DFT results

Al3InP4 (space group P-43m, #215), Pb_In center, an ordered alloy; DD-RSH-CAM; nearest-neighbor Pb-P distance (charge state -1): 2.73 Å; displacement of Pb from the lattice site in charge state -1: 0.03 Å